Simulation summary

Calculations on ordered In$_{0.25}$Ga$_{0.75}$Se$_{0.5}$S$_{0.5}$ [No. 156] with MACE-MPA-0+D3(BJ) (machine-learned potential) yield a formation energy of -0.62 eV per atom. With DFT (LDA), we obtain for a sheet of BAs an electron affinity of 4.29 eV. Calculations on anti-CdI2-type Ta$_2$C with AM05 yield a density of states within about 0.2 eV of the Fermi level of 0.234 states/eV per atom and a mean Fermi velocity of 4.398 10⁵ m/s. With DFT-r2SCAN, we obtain for NbTiGe$_2$ [No. 65] (biaxially strained by -1% in the (001) plane) a density of states within about 0.2 eV of the Fermi level of 0.476 states/eV per atom, a mean Fermi velocity of 4.425 10⁵ m/s, an energy relative to the unstrained cell of 1.926 meV/atom and a mean in-plane stress, positive in tension of -1.862 GPa. With DFT-r2SCAN, we obtain for ordered Si$_{2.5}$Ge$_{0.5}$N$_4$ [No. 9] a lattice constant a of 7.805 Å, a lattice constant b of 13.56 Å, a lattice constant c of 5.675 Å, a density of 3.594 g/cm³, a mean distance to the nearest neighbour of 1.734 Å and a β of the conventional cell of 90.61 °. With AM05, we obtain for NiCoIrSi$_6$ [No. 107] ((001) in-plane biaxial strain of +3%, no out-of-plane cell relaxation) a computed band gap of 0.00 eV. Calculations on gamma-AgI (zinc-blende starting geometry) with DFT-PBEsol yield an energy relative to the wurtzite structure of -0.02 meV/atom. When unstrained ZrSiO4 (amorphous) is measured, the band gap is 6.0 eV. Calculations on ZrSiO$_4$ [No. 115] (lattice parameters set to ZrTiO$_4$ values) with LAK yield a computed band gap of 1.88 eV. Experiment gives unstrained Ni5Zr (AuBe5 type, F-43m) a band gap of 0 eV (a metal, no gap). Calculations on AuBe5-type Ni$_5$Zr [No. 216] (biaxially strained by -2.4% in the (111) plane) with WC yield a computed band gap of 0.00 eV. With TPSS, we obtain for CaPbHf2O6 [P4/mmm] (on the lattice of SrPbHf2O6) a computed band gap of 3.06 eV. With GFN1-xTB (tight binding), we obtain for ordered Sn$_{0.5}$Ge$_{0.25}$Si$_{0.25}$ [No. 160] an elastic constant C44 of 22.22 GPa, a Poisson's ratio (Hill average) of 0.337, a Vickers hardness (empirical estimate) of 3.798 GPa, a longitudinal speed of sound in a polycrystal of 4.504 km/s, a transverse speed of sound in a polycrystal of 2.235 km/s and an elastic Debye temperature of 246.3 K. With DFT-PBE, we obtain for NiPdGe$_2$ [No. 11] (biaxially strained by -1% in the (001) plane) a volume of 15.1 Å³ per atom. With DFT-r2SCAN, we obtain for a sheet of ordered InTe$_{0.5}$Se$_{0.5}$ an ionization energy of 5.43 eV. With DFT (LDA), we obtain for In$_7$As$_6$Sb [No. 119] a volume of 28.5 Å³ per atom. Calculations on Na3YF6 [Fm-3m] with DFT-r2SCAN yield a volume of 15.9 Å³ per atom. Calculations on ordered BaZr$_{0.5}$Ti$_{0.5}$O$_3$ [No. 123] (biaxially strained by -2.4% in the (110) plane) with DFT-PBE (remark: doubtful) yield an energy relative to the unstrained cell of 17.79 meV/atom.